Calculated properties

Mo migration along the Σ5 (310)[001] symmetric tilt grain boundary in fcc Rh by DFT-r2SCAN (remark: this method missed its lab check) => E_segr vs the solute in its ground-state site in bulk Rh (<0 = bound) -0.20 eV